DFT results

According to DD-PBE0 on HSE06 geometries, a Zn–Si defect pair (Zn$_\text{Ga}$–Si$_\text{Ga}$) in beta-Ga$_2$O$_3$ (charge +1, spin 1/2, on the Ga site with 4 O at a mean 1.84 Å and the Ga site with 4 O at a mean 1.84 Å, about C1 symmetry, nucleus: Ga with 4 O at 1.81 to 1.91 Å, 1.91 Å from the atom with the most spin) (remark: the isotropic part lacks core polarization) has an isotropic hyperfine parameter a(⁶⁹Ga) of -66.8 MHz and a ⁶⁹Ga anisotropic hyperfine parameter b (A∥ = a + 2b) of -0.99 MHz.
According to r²SCAN on HSE06 geometries, a Sn–Fe defect pair (Sn$_\text{Ga}$–Fe$_\text{Ga}$) in wurtzite GaN (P6$_3$mc, #186) (charge 0, spin 2, about Cs symmetry, nucleus: Ga with 4 N at 1.91 to 1.98 Å, 3.27 Å from the atom with the most spin, mean of 2 alike) (remark: the isotropic part lacks core polarization; in a test radical the isotropic part was over 25% off the all-electron value) has an isotropic hyperfine parameter a(⁶⁹Ga) of 7.46 MHz and a ⁶⁹Ga anisotropic hyperfine parameter b (A∥ = a + 2b) of 0.66 MHz.